Simulation summary

Mg4V4Cr5Cu4Zn3Sn4 [C2/m] / r²SCAN / formation energy -0.03 eV/atom
MgBeTe2 [P3] / r2SCAN+rVV10 / formation energy -0.70 eV/atom
S (sulphur) [P3121], non-spin-polarized / r2SCAN+rVV10 / formation energy 0.04 eV/atom; vs expt.: S (monoclinic β, P21/c): formation enthalpy = 0.3 kJ/mol (relative to rhombic sulfur)
Sr3O2(SO4) [Ccce] / r2SCAN+rVV10 / formation energy -2.66 eV/atom
CsVWO6 [Cc] / HSE06 / formation energy -2.28 eV/atom
VMn [Pm-3m] / r²SCAN / formation energy -0.22 eV/atom
GeRu2O6 [Pbcn] / r²SCAN / formation energy -1.33 eV/atom
Ba2HgAs2 [Cmc21] / r2SCAN+rVV10 / formation energy -1.09 eV/atom
ZrNb2O5 [R-3] / r²SCAN / formation energy -2.99 eV/atom
Co2PdZn2 [P4/nmm] / r²SCAN / formation energy -0.21 eV/atom
FeRhBe2 [Fm-3m] / r²SCAN / formation energy -0.34 eV/atom
Sr3NiO5 [C2/m] / r2SCAN+U / formation energy -2.37 eV/atom
CaZn2CoTe4 [P3m1] / r²SCAN / formation energy -0.72 eV/atom
In2GaVO6 [P-6m2] / r²SCAN / formation energy -2.08 eV/atom
Be2P [Fm-3m] / r²SCAN / formation energy 0.21 eV/atom
Ba2GeSiP4 [Fddd] / r²SCAN / formation energy -0.72 eV/atom
ZrMoO5 [P-1] / r2SCAN+rVV10 / formation energy -2.77 eV/atom
Sc3AsSe6 [C2/c] / r2SCAN+rVV10 / formation energy -1.51 eV/atom
LiBaInP2 [I-4m2] / HSEsol / formation energy -0.88 eV/atom
Ba2As [I4/mmm] / r2SCAN+rVV10 / formation energy -1.11 eV/atom
Co2Rh [P63/mmc] / r²SCAN / formation energy -0.04 eV/atom
Y2Pt3Si [Cm] / r²SCAN / formation energy -1.25 eV/atom
MgAlAsTe [R3m] / r2SCAN+rVV10 / formation energy -0.69 eV/atom
Ag2ZnSb [P21/c] / r2SCAN+rVV10 / formation energy 0.04 eV/atom